Computed values

[r2SCAN meta-GGA] RbAsP2O8 (P-3): average Bader charge of Rb = 0.91 e, average Bader charge of As = 3.06 e, average Bader charge of P = 3.88 e, average Bader charge of O = -1.47 e